Formula  Case  Functional  Remark  Barrier of the easiest single hop [eV]
interstitial Y in amorphous Ru50Zr50  optimized from starting points in the largest free-volume pockets, avg. over sites  RPBE on r2SCAN geometries  the same calculation in r2SCAN missed its lab check; a learned potential made the glass; single hops understate the barrier to diffusion  1.48
interstitial B in amorphous Ni55W45  optimized from starting points in the largest free-volume pockets, avg. over sites  RPBE on r2SCAN geometries  the same calculation in r2SCAN missed its lab check; a learned potential made the glass; single hops understate the barrier to diffusion  1.23